{"compound": "HfSiO4 (hafnium silicate)", "space_group": "I4_1/amd, no. 141", "system": "(110) face, 4.7 Å slab", "method": "PBE", "VBM depth below vacuum [eV]": 7.83}
{"compound": "Cs2Mg2Br2ClI3", "space_group": "Pm, no. 6", "method": "MACE-MPA-0 (machine-learned potential)", "Γ-point frequency of the computational cell's topmost phonon branch [1/cm]": 281.2, "ΔH_mix relative to Cs2Mg2Br3I3 (Pm) and Cs2Mg2Cl3I3 (Pm) [meV per atom]": 1.741}
{"compound": "Al4PSbAs2", "space_group": "I-4, no. 82", "method": "r2SCAN", "remark": "doubtful: it includes the strain energy of another functional's geometry", "ΔH_mix relative to Al4PAs3 (I-42m) and Al4PSb3 (I-42m) [meV per atom]": 20.16}
{"compound": "Al4BSb3As2", "space_group": "Cm", "method": "PBEsol", "ΔEf [eV per atom]": -0.06}